Simulation summary

1. ordered Hf₀.₅Ti₀.₅Cr₂ [F4̄3m], neutral chromium antisite on the hafnium site (Cr_Hf), 24 atoms per supercell: PBEsol density of states within about 0.4 eV of the Fermi energy 0.775 states/eV per atom
2. Mn₆Co₅Ni [Immm], neutral manganese monovacancy (V_Mn) (next to 6 Co and 2 Ni), 24 atoms per supercell: HSE06 (remark: doubtful: the cells may be in different spin or electronic states, so their differences needn't come from the stated change) density of states within about 0.4 eV of the Fermi energy 0.370 states/eV per atom, spin polarization P close to the Fermi level -47.18 %, total spin moment m_s of the cell 58.24 μ_B